Q: What does r2SCAN+rVV10 give for the reaction O-H* + Hf(NMe2)4 → O-Hf(NMe2)3* + HNMe2 (Hf(NMe2)4 = tetrakis(dimethylamido)hafnium) at a full inhibitor layer of pyrrole (bound by pyrrole + OH* → C4H4N* + H2O; 3.3 per nm²) on a-HfO2 slab with 6.7 surface OH per nm² (surface cell area 1.19 nm²) (remark: an unconfirmed saddle; one patch of a glass that a learned potential made)?
A: The length of the reacting H–N bond in the transition-state structure is 1.02 Å, the length of the reacting Hf–O bond in the transition-state structure is 2.96 Å, the length of the reacting O–H bond in the transition-state structure is 2.35 Å and the length of the reacting Hf–N bond in the transition-state structure is 2.33 Å.

Q: What does r2SCAN+rVV10 give for the reaction RuCp2 → C10H9Ru* + H* (by C-H scission, with the H going to the surface's N; RuCp2 = bis(cyclopentadienyl)ruthenium) at a full inhibitor layer of ethanol (bound by EtOH → C2H5O* + ½ H2; 6.7 per nm²), less one molecule per cell, on TiN (100), bare (surface cell area 1.78 nm²)?
A: The length of the reacting H–N bond in the transition-state structure is 1.18 Å, the length of the reacting C–H bond in the transition-state structure is 1.60 Å and the length of the reacting C–Ti bond in the transition-state structure is 2.47 Å.

Q: What does r2SCAN+rVV10 give for the reaction [C6H5N]H* + SiH3(NiPr2) → [C6H5N]SiH3* + HNiPr2 (SiH3(NiPr2) = (diisopropylamino)silane) at a full inhibitor layer of aniline (bound by aniline → C6H6N* + ½ H2; 5.4 per nm²), less one molecule per cell, on bare Cu(111) (1.48 nm² cell) (remark: an unconfirmed saddle; other bonds change too)?
A: The shorter forming-or-breaking H-N distance at the TS is 1.34 Å, the longer forming-or-breaking H-N distance at the TS is 1.36 Å, the shorter forming-or-breaking Si-N distance at the TS is 1.74 Å and the longer forming-or-breaking Si-N distance at the TS is 1.82 Å.

Q: What does r2SCAN+rVV10 give for the reaction [C6H4N3]H* + Hf(NMe2)4 → [C6H4N3]Hf(NMe2)3* + HNMe2 (Hf(NMe2)4 = tetrakis(dimethylamido)hafnium) at a full inhibitor layer of benzotriazole (bound by benzotriazole → C6H5N3*; 2.0 per nm²) on bare W(110) surface (surface cell area 1.48 nm²)?
A: The shorter forming-or-breaking H-N distance at the TS is 1.22 Å, the longer forming-or-breaking H-N distance at the TS is 1.39 Å, the shorter forming-or-breaking Hf-N distance at the TS is 2.14 Å and the longer forming-or-breaking Hf-N distance at the TS is 3.72 Å.

Task: estimate the r2SCAN+rVV10 result for the reaction [C6H5N]H* + Hf(NMe2)4 → [C6H5N]Hf(NMe2)3* + HNMe2 (Hf(NMe2)4 = tetrakis(dimethylamido)hafnium) at a full inhibitor layer of aniline (bound by aniline + OH* → C6H6N* + H2O; 2.7 per nm²) on a-TiO2 slab with 4.1 surface OH per nm² (surface cell area 1.46 nm²) (remark: one patch of a glass that a learned potential made).
Answer: shorter forming-or-breaking H-N distance at the TS 1.17 Å, longer forming-or-breaking H-N distance at the TS 1.49 Å, shorter forming-or-breaking Hf-N distance at the TS 2.21 Å and longer forming-or-breaking Hf-N distance at the TS 2.54 Å

Task: estimate the r2SCAN+rVV10 result for the reaction O-H* + Zr(NMe2)4 → O-Zr(NMe2)3* + HNMe2 (Zr(NMe2)4 = tetrakis(dimethylamido)zirconium) at a full inhibitor layer of (dimethylamino)trimethylsilane (bound by SiMe3(NMe2) + H* → SiC3H9* + C2H7N; 2.8 per nm²) on a-SiO2 slab with 4.1 surface OH per nm² (surface cell area 1.45 nm²) (remark: one patch of a glass that a learned potential made; the slab has a lower form).
Answer: length of the reacting H–N bond in the transition-state structure 1.38 Å, length of the reacting Zr–O bond in the transition-state structure 3.95 Å, length of the reacting O–H bond in the transition-state structure 1.11 Å and length of the reacting Zr–N bond in the transition-state structure 2.25 Å

Q: What does r2SCAN+rVV10 give for the reaction N-H* + Hf(NMe2)4 → N-Hf(NMe2)3* + HNMe2 (Hf(NMe2)4 = tetrakis(dimethylamido)hafnium) at a full inhibitor layer of dichlorodimethylsilane (bound by SiMe2Cl2 + H* → SiC2H6Cl* + HCl; 2.6 per nm²), less one molecule per cell, on amorphous Si3N4 with 4.3 NH2 and 4.3 NH per nm² (1.16 nm² cell) (remark: one patch of a glass that a learned potential made; the slab has a lower form)?
A: The shorter forming-or-breaking H-N distance at the TS is 1.29 Å, the longer forming-or-breaking H-N distance at the TS is 1.33 Å, the shorter forming-or-breaking Hf-N distance at the TS is 2.22 Å and the longer forming-or-breaking Hf-N distance at the TS is 2.45 Å.

Task: estimate the r2SCAN+rVV10 result for the reaction O-H* + Hf(NMe2)4 → O-Hf(NMe2)3* + HNMe2 (Hf(NMe2)4 = tetrakis(dimethylamido)hafnium) at a full inhibitor layer of aniline (bound by aniline + OH* → C6H6N* + H2O; 2.3 per nm²) on hydroxylated m-ZrO2(-111) with 4.5 × 10¹⁴ bridging OH/cm² (surface cell area 1.33 nm²).
Answer: length of the reacting H–N bond in the transition-state structure 1.34 Å, length of the reacting Hf–O bond in the transition-state structure 2.20 Å, length of the reacting O–H bond in the transition-state structure 1.15 Å and length of the reacting Hf–N bond in the transition-state structure 2.14 Å